First-principles data

1. HfTa2SiC3 [No. 160]: SevenNet-l3i5 (machine-learned potential) compression modulus 211 GPa
2. MoMn2AlB4 [Pmmm]: DFT (r2SCAN) mass density 6.181 g/cc, nearest-neighbor distance averaged over all atoms 1.977 Å, unit cell dimension a 2.983 Å, lattice constant b 3.055 Å, lattice parameter c 8.137 Å, average distance from the Mo site to its 12 nearest neighbors 2.360 Å
3. NbMo3S4Se4 [P-6m2]: GFN1-xTB (tight binding) (remark: doubtful: it relaxed to a cell whose proportions differ from the given one's by over 8%) density of states N(E) averaged over approximately E_F ± 0.4 eV 0.383 states/eV per atom
4. Ga6TeSSe [Cm]: DFT-PBEsol formation energy from the elements -0.22 eV per atom